DFT results

We ran r²SCAN on tetragonal Cu1 O1 Sc1 Se1 (P4/nmm) and found that its density-of-states mass of conduction electrons is 6.2 m0, its 300 K effective density of conduction-band states NC is 3.9e+20 cm⁻³, its energy separation between the two lowest conduction bands is 0.00 eV, its mh* is 0.74 m0, its effective hole mass for density of states calculations is 4.0 m0 and its valence band effective density of states Nv at 300 K is 2e+20 cm⁻³. We ran r²SCAN on hexagonal Cr1 S8 V4 (P6_3/mmc) and found that its Bader volume averaged over Cr sites is 9.7 Å^3, its Bader volume averaged over V sites is 9.2 Å^3 and its Bader volume averaged over S sites is 20.8 Å^3. When tetragonal Br4 Cs2 Ra1 (I-42d) is calculated with r2SCAN+rVV10, the CBM effective mass is 0.33 m0. When CaMgAu5 (I-4m2) is calculated with r²SCAN, the real part of the dielectric function at 633 nm is -12 and the imaginary permittivity ε″ at 633 nm is 17. When hexagonal Bi3 Ca5 O12 (P-62m) is calculated with r²SCAN, the real part of the dielectric function at 633 nm is 3.9 and the imaginary permittivity ε″ at 633 nm is 0.05. We ran r2SCAN+U+rVV10 on monoclinic Br5 Cu1 Fe1 Tl1 (C2/c) and found that its mean energy of the filled iron 3d states measured from the valence band edge is -4.29 eV, its bromine 4p occupation number per atom is 5.5 and its mean energy of the filled bromine 4p states measured from the valence band edge is -2.32 eV. We ran HSE06 on orthorhombic C2H12N6O6S2Zn (Fdd2) and found that its calculated Eg^dir is 6.32 eV and its calculated energy gap including spin-orbit interaction is 6.32 eV. When triclinic C11H17NO3 (P1) is calculated with r2SCAN+rVV10, the CBM effective mass is 7.40 m0.